Computed values

DFT (r2SCAN) gives an O atom (bonded to 2 In and 1 Ga; to 1 In and 1 Ga without the defect; 3.53 Å from the defect) at interstitial H (charge +1; as a hydroxyl; nearest metals Zn at 2.4 Å, In at 2.6 Å, In at 2.7 Å, Zn at 2.9 Å and Zn at 3.0 Å) in amorphous InGaZnO4 (cooled at 3 K/ps) (remark: not checked against measurements; a learned potential made the glass; without the cell's charged background, about 0.2 eV higher per unit of positive charge; with the core hole its sign may differ) an initial-state contribution to the O 1s binding energy shift from the average over O atoms in the defect-free film of -0.27 eV and an O 1s binding energy shift in the initial-state approximation, relative to the same atom without the defect of 0.38 eV.
DFT (r2SCAN) gives an O atom (bonded to 2 In and 1 Ga; to 3 In and 1 Ga without the defect; 3.80 Å from the defect) at interstitial H (charge -1; as a hydroxyl; nearest metals Zn at 2.3 Å, Ga at 2.4 Å, In at 2.6 Å, In at 2.6 Å and In at 2.9 Å) in amorphous In-Ga-Zn-O (In:Ga:Zn = 10:1:1) (remark: not checked against measurements; a learned potential made the glass; it may ionize in a larger cell; metals trap two of the electrons, and in HSE06 such forms are almost never as stable as charge +1; includes a lasting rearrangement of the glass; without the cell's charged background, about 0.2 eV higher per unit of positive charge; with the core hole its sign may differ) an initial-state contribution to the O 1s binding energy shift from the average over O atoms in the defect-free film of 0.03 eV and an O 1s binding energy shift in the initial-state approximation, relative to the same atom without the defect of 0.18 eV.